Computed values

Cu$_2$CaPbSe$_4$ (P4/mmm) | MACE-MPA-0 (machine-learned potential) (remark: without LO-TO splitting) | highest phonon wavenumber at q = 0 (without LO–TO splitting) 200 cm^-1
tetragonal caesium superoxide, under 1.5 GPa pressure | DFT-PBE | (ρλ)_ab 23.18 10⁻¹⁶ Ω m² | ρλ along the c-axis 8.056 10⁻¹⁶ Ω m²
SnZr$_2$HfO$_8$ (Amm2), biaxial ε$_∥$ = -0.5%, (010) plane | DFT-PBE | unit-cell parameter a 3.571 angstrom | b-axis lattice constant 7.306 angstrom | cell length c 10.63 angstrom | ρ 7.277 g/cm3 | average nearest-neighbor distance 2.057 angstrom | shortest center-to-vertex distance in the Sn coordination polyhedron 2.054 angstrom
InSc$_2$BiN$_4$ (P4/mmm), biaxial ε$_∥$ = +1%, (001) plane | DFT-PBEsol | ε$_⊥$ (normal to the (001) plane) -0.636 %